DFT results

Crystal; Space group; Functional; Remark; Top optical phonon [cm⁻¹]
Ni2PdIn3; Cmmm, no. 65; PET-OMat-S (machine-learned potential); without LO-TO splitting; 229